Calculated properties

According to HSE06, interstitial H atom in the vicinity of the a-HfO2/a-InGaZnO4 interface (1.0 Å into the amorphous InGaZnO4 from interface 2, bonded to 1 O at charge +1, bonded to 1 Hf + 2 Zn at charge -1) (remark: one site in one model; one charge is only metastable; this method missed its lab check; includes rebonding) has a mass-weighted displacement ΔQ between the charge states (+1/-1) of 10.4 amu^½ Å.

According to HSE06, the sulfur-vacancy pair (S_O–Va_O) in quartz (silica) (P3_221, No. 154) (net spin 1 μB at charge -1 and 0 μB at charge -2, in a metastable form at charge -2) (remark: the same atoms are lower as another defect; one charge would lose its carrier to a band) has a mass-weighted displacement ΔQ between the charge states (-1/-2) of 4.47 amu^½ Å and a largest displacement of an atom between the charge states (-1/-2) of 0.56 Å.